compound; symmetry; case; method; remark; result
rhombohedral Ag4Ni3Co; R3m; -; DFT (r2SCAN); doubtful; formation energy 0.3 eV/atom
tetragonal ordered Si0.5Sn0.5; P-4m2; -; PET-OMat-S (machine-learned potential); -; bulk modulus 53 GPa
hexagonal BiCs3; P63/mmc; -; hybrid DFT (HSE06); -; theoretical smallest direct gap 0.490 eV
orthorhombic KFr3Br4; Cmmm; uniaxial [010] strain of +3%; DFT-PBEsol; -; theoretical band gap 3.7 eV